Task: estimate the transition-state theory on optB88-vdW//r2SCAN+rVV10 result for the reaction [C6H5N]H* + SiH2(NEt2)2 → [C6H5N]SiH2(NEt2)* + HNEt2 (SiH2(NEt2)2 = bis(diethylamino)silane) at a full inhibitor layer of aniline (bound by aniline → C6H6N* + ½ H2; 5.4 per nm²), less one molecule per cell, on bare Cu(111) surface (surface cell area 1.48 nm², p = 10 Pa) (remark: not checked against measurements; a higher saddle may lie on the way; an unconfirmed saddle; with estimated vibrations).
Answer: base-10 logarithm of the per-site net rate in s⁻¹ at 150 °C, assuming no competing reactions -23.4, base-10 logarithm of the per-site net rate in s⁻¹ at 250 °C, assuming no competing reactions -19.4 and base-10 logarithm of the per-site net rate in s⁻¹ at 350 °C, assuming no competing reactions -16.7

Q: What does transition-state theory on r2SCAN+rVV10 give for the reaction [C4H8O3P]H* + RuO4 → [C4H8O3P]ORuO2(OH)* at a full inhibitor layer of butylphosphonic acid (bound by BuPO3H2 → PC4H10O3* + ½ H2; 5.7 per nm²) on bare Ru(0001) surface (surface cell area 1.57 nm², p = 10 Pa) (remark: not checked against measurements; each molecule is taken to wait as the bound ion; the adsorbed precursor is ionized, so this holds only at about one per cell; the reference layer relaxed to a lower form; with estimated vibrations)?
A: The base-10 logarithm of the per-site net rate in s⁻¹ at 350 °C, assuming no competing reactions is -2.3.

Task: estimate the transition-state theory on HSE06-D3(BJ)//r2SCAN+rVV10 result for the reaction ZnEt2 → ZnEt* + Et* (ZnEt2 = diethylzinc) on a-Al₂O₃ with a surface OH coverage of 7.2 per nm² (surface cell area 1.11 nm², p = 10 Pa) (remark: r2SCAN+rVV10 missed its lab check on sticking probabilities; an approximate top, which may be no true saddle; one patch of a glass that a learned potential made; other bonds change too; the product can fall back, so it assumes a further step that takes 1 s; the slab has a lower form; with estimated vibrations).
Answer: base-10 logarithm of the per-site net rate in s⁻¹ at 150 °C, assuming no competing reactions -11.6, base-10 logarithm of the per-site net rate in s⁻¹ at 250 °C, assuming no competing reactions -11.9, base-10 logarithm of the per-site net rate in s⁻¹ at 350 °C, assuming no competing reactions -12.3 and base-10 logarithm of the per-site net rate in s⁻¹ at 450 °C, assuming no competing reactions -12.5

Task: estimate the transition-state theory on rev-vdW-DF2//r2SCAN+rVV10 result for the reaction Si(nPr)(OMe)3 → C6H15O3Si* + H* (by C-H scission; Si(nPr)(OMe)3 = trimethoxy(propyl)silane) on bare Co(0001) surface (surface cell area 1.47 nm², p = 10 Pa) (remark: this method missed its lab check on sticking probabilities; assumes that the H is carried off).
Answer: base-10 logarithm of the per-site net rate in s⁻¹ at 150 °C, assuming no competing reactions 2.3, base-10 logarithm of the per-site net rate in s⁻¹ at 250 °C, assuming no competing reactions 1.2, base-10 logarithm of the per-site net rate in s⁻¹ at 350 °C, assuming no competing reactions 0.5 and base-10 logarithm of the per-site net rate in s⁻¹ at 450 °C, assuming no competing reactions 0.1

Q: What does transition-state theory on rev-vdW-DF2//r2SCAN+rVV10 give for the reaction C9H13O3Si* + H2 → SiPh(OMe)3 + H* at a full inhibitor layer of trimethoxy(phenyl)silane (bound by SiPh(OMe)3 → SiC9H13O3* + ½ H2; 1.3 per nm²) on bare W(110) (1.48 nm² cell, gas at 10 Pa) (remark: r2SCAN+rVV10 missed its lab check on layers' densities and losses; some of the layer's molecules broke further as it was packed; the loss may only thin the layer)?
A: The base-10 logarithm of the per-site net rate in s⁻¹ at 150 °C, assuming no competing reactions is -19.2, the base-10 logarithm of the per-site net rate in s⁻¹ at 250 °C, assuming no competing reactions is -11.4, the base-10 logarithm of the per-site net rate in s⁻¹ at 350 °C, assuming no competing reactions is -7.4 and the base-10 logarithm of the per-site net rate in s⁻¹ at 450 °C, assuming no competing reactions is -4.8.

Task: estimate the transition-state theory on ωB97M-V//r2SCAN+rVV10 result for the reaction O-H* + Ru(dmbd)(CO)3 → O-Ru(CO)3(dmbd·H)* (Ru(dmbd)(CO)3 = tricarbonyl(2,3-dimethylbutadiene)ruthenium) on OH/H-terminated Si(100)-(2×1) (one of each per dimer, all OH on the same side of the dimer row) (surface cell area 1.18 nm², p = 10 Pa) (remark: r2SCAN+rVV10 missed its lab check on sticking probabilities; the product can fall back, so it assumes a further step that takes 1 s; the saddle may be that of another motion).
Answer: base-10 logarithm of the per-site net rate in s⁻¹ at 150 °C, assuming no competing reactions -12.0, base-10 logarithm of the per-site net rate in s⁻¹ at 250 °C, assuming no competing reactions -11.3, base-10 logarithm of the per-site net rate in s⁻¹ at 350 °C, assuming no competing reactions -11.9 and base-10 logarithm of the per-site net rate in s⁻¹ at 450 °C, assuming no competing reactions -12.4

Task: estimate the transition-state theory on rev-vdW-DF2//r2SCAN+rVV10 result for the reaction Mo(CO)6 → Mo(CO)5* + CO* at a full inhibitor layer of CF3COOH (bound by CF3COOH → C2O2F3* + ½ H2; 5.6 per nm²) on clean TiN(100) (surface cell area 1.78 nm², p = 10 Pa) (remark: not checked against measurements; a surface atom is drawn up, over an unknown barrier; from a constrained structure, not a true saddle; the final products' energy is unknown; with estimated vibrations).
Answer: base-10 logarithm of the per-site net rate in s⁻¹ at 150 °C, assuming no competing reactions -58.7, base-10 logarithm of the per-site net rate in s⁻¹ at 250 °C, assuming no competing reactions -47.9 and base-10 logarithm of the per-site net rate in s⁻¹ at 350 °C, assuming no competing reactions -40.5

Task: estimate the transition-state theory on rev-vdW-DF2//r2SCAN+rVV10 result for the reaction C7H5O2* + H* → PhCOOH at a full inhibitor layer of benzoic acid (bound by PhCOOH + OH* → C7H5O2* + H2O; 3.4 per nm²) on amorphous SiO2 with 4.1 OH per nm² (1.45 nm² cell) (remark: r2SCAN+rVV10 missed its lab check on layers' densities and losses; an unconfirmed saddle; one patch of a glass that a learned potential made; the loss may only thin the layer; the slab has a lower form; with estimated vibrations).
Answer: base-10 logarithm of the per-site net rate in s⁻¹ at 150 °C, assuming no competing reactions 1.5, base-10 logarithm of the per-site net rate in s⁻¹ at 250 °C, assuming no competing reactions 4.8, base-10 logarithm of the per-site net rate in s⁻¹ at 350 °C, assuming no competing reactions 6.7 and base-10 logarithm of the per-site net rate in s⁻¹ at 450 °C, assuming no competing reactions 7.9

Task: estimate the transition-state theory on HSE06-D3(BJ)//r2SCAN+rVV10 result for the reaction HfCl4 → HfCl3* + Cl* at a full inhibitor layer of methanethiol (bound by MeSH + OH* → CH3S* + H2O; 3.3 per nm²), less one molecule per cell, on amorphous HfO2 with 6.7 OH per nm² (1.19 nm² cell, gas at 10 Pa) (remark: not checked against measurements; one patch of a glass that a learned potential made; the product can fall back, so it assumes a further step that takes 1 s; with estimated vibrations).
Answer: base-10 logarithm of the per-site net rate in s⁻¹ at 150 °C, assuming no competing reactions -0.9, base-10 logarithm of the per-site net rate in s⁻¹ at 250 °C, assuming no competing reactions -0.7 and base-10 logarithm of the per-site net rate in s⁻¹ at 350 °C, assuming no competing reactions -0.5

Task: estimate the transition-state theory on optB88-vdW//r2SCAN+rVV10 result for the reaction C5H4N* + H2 → pyridine + H* at a full inhibitor layer of pyridine (bound by pyridine → C5H4N* + H*; 3.8 per nm²) on clean (001) surface of C54-type TiSi₂ (surface cell area 1.57 nm², p = 10 Pa) (remark: r2SCAN+rVV10 missed its lab check on layers' densities and losses; a higher saddle may lie on the way; may be too slow, as its settled product isn't used; other bonds change too; the loss may only thin the layer; the slab has a lower form).
Answer: base-10 logarithm of the per-site net rate in s⁻¹ at 150 °C, assuming no competing reactions -15.8, base-10 logarithm of the per-site net rate in s⁻¹ at 250 °C, assuming no competing reactions -11.4, base-10 logarithm of the per-site net rate in s⁻¹ at 350 °C, assuming no competing reactions -8.5 and base-10 logarithm of the per-site net rate in s⁻¹ at 450 °C, assuming no competing reactions -6.7

Q: What does transition-state theory on r2SCAN+rVV10 give for the reaction Hf(NMe2)4 → C8H23HfN4* + H* (by C-H scission, on the surface's metal atoms; Hf(NMe2)4 = tetrakis(dimethylamido)hafnium) at a full inhibitor layer of butanethiol (bound by BuSH → C4H9S* + ½ H2; 5.0 per nm²) on Mo(110)-(2×1)-O (0.5 ML, threefold hollow sites) (surface cell area 1.82 nm², p = 10 Pa) (remark: not checked against measurements; a higher saddle may lie on the way; a product has no bond to the surface, and might desorb; an unconfirmed saddle; its electronic state is in doubt; with estimated vibrations)?
A: The base-10 logarithm of the per-site net rate in s⁻¹ at 150 °C, assuming no competing reactions is -46.8, the base-10 logarithm of the per-site net rate in s⁻¹ at 250 °C, assuming no competing reactions is -39.3 and the base-10 logarithm of the per-site net rate in s⁻¹ at 350 °C, assuming no competing reactions is -34.1.

Task: estimate the transition-state theory on r2SCAN+rVV10 result for the reaction Ge-H* + Si3H8 → Ge-SiH(SiH3)2* + H2 on Si₀.₅Ge₀.₅(100)-(2×1) slab with one H adsorbed on each atom of the surface dimers (surface cell area 1.22 nm², p = 10 Pa) (remark: this method missed its lab check on sticking probabilities; one random arrangement of the alloy).
Answer: base-10 logarithm of the per-site net rate in s⁻¹ at 150 °C, assuming no competing reactions -18.3, base-10 logarithm of the per-site net rate in s⁻¹ at 250 °C, assuming no competing reactions -14.9, base-10 logarithm of the per-site net rate in s⁻¹ at 350 °C, assuming no competing reactions -12.5 and base-10 logarithm of the per-site net rate in s⁻¹ at 450 °C, assuming no competing reactions -10.7

Q: What does transition-state theory on HSE06-D3(BJ)//r2SCAN+rVV10 give for the reaction O-H* + HfCl4 → O-HfCl3* + HCl at a full inhibitor layer of butanethiol (bound by BuSH + OH* → C4H9S* + H2O; 5.8 per nm²) on hydroxylated hexagonal La₂O₃(0001) (10.0 OH/nm²) (surface cell area 1.20 nm², p = 10 Pa) (remark: not checked against measurements; a higher saddle may lie on the way; from a constrained structure, not a true saddle; other bonds change too; the slab has a lower form; the surface has many forms, and lower ones may exist; with estimated vibrations)?
A: The base-10 logarithm of the per-site net rate in s⁻¹ at 150 °C, assuming no competing reactions is -18.0, the base-10 logarithm of the per-site net rate in s⁻¹ at 250 °C, assuming no competing reactions is -14.7 and the base-10 logarithm of the per-site net rate in s⁻¹ at 350 °C, assuming no competing reactions is -12.4.

Task: estimate the transition-state theory on optB88-vdW//r2SCAN+rVV10 result for the reaction N-H* + Hf(NMe2)4 → N-Hf(NMe2)3* + HNMe2 (Hf(NMe2)4 = tetrakis(dimethylamido)hafnium) at a full inhibitor layer of phenol (bound by phenol → C6H5O* + H*; 1.7 per nm²), less one molecule per cell, on a-Si₃N₄ with 4.3 NH₂/nm² and 4.3 NH/nm² (surface cell area 1.16 nm², p = 10 Pa) (remark: not checked against measurements; its edge-sharing tetrahedra may be unusually reactive; one patch of a glass that a learned potential made; the slab has a lower form; with estimated vibrations).
Answer: base-10 logarithm of the per-site net rate in s⁻¹ at 150 °C, assuming no competing reactions 4.1, base-10 logarithm of the per-site net rate in s⁻¹ at 250 °C, assuming no competing reactions 3.0 and base-10 logarithm of the per-site net rate in s⁻¹ at 350 °C, assuming no competing reactions 1.6

Task: estimate the transition-state theory on optB88-vdW//r2SCAN+rVV10 result for the reaction [C2H5O]* + HfCl4 → Cl* + [C2H5O]HfCl3 at a full inhibitor layer of ethanol (bound by EtOH → C2H5O* + ½ H2; 7.8 per nm²) on bare c-TaN(100) (distorted) (surface cell area 1.54 nm², p = 10 Pa) (remark: not checked against measurements; a structure isn't fully relaxed; from a constrained structure, not a true saddle; its electronic state is in doubt; the final products' energy is unknown; the ideal slab's distortion is peculiar to this cell; with estimated vibrations).
Answer: base-10 logarithm of the per-site net rate in s⁻¹ at 150 °C, assuming no competing reactions -54.6, base-10 logarithm of the per-site net rate in s⁻¹ at 250 °C, assuming no competing reactions -44.4 and base-10 logarithm of the per-site net rate in s⁻¹ at 350 °C, assuming no competing reactions -37.4